RPBE//rev-vdW-DF2 predicts that CH<sub>3</sub>Br* on Mo(110) (remark: the same calculation in rev-vdW-DF2 missed its lab check on binding energies) has a harmonic free energy of adsorption at 10 Pa (200 °C) of 0.87 eV, a harmonic free energy of adsorption at 10 Pa (300 °C) of 1.09 eV and a harmonic free energy of adsorption at 10 Pa (400 °C) of 1.31 eV.